DFT results

| Crystal | Symmetry | Case | Functional | Theoretical largest gap near E$_{F}$ [eV] | Theoretical ε(lowest unoccupied) − ε(highest occupied) [eV] | net spin magnetisation per cell [μB] | Largest on-site spin moment [μB] |
|---|---|---|---|---|---|---|---|
| Cs2Al2P2O9 | P-1 | neutral P vacancy, 45-atom cell | DFT-HSE06 | 2.856 | 2.584 | 1 | 0.636 |